Computed values

HSE06 gives monoclinic NaOH a calculated minimum direct energy gap of 4.853 eV.
PBE+D3 gives a sheet of BiAgCl₄ an E_vac − E_CBM of 4.5 eV.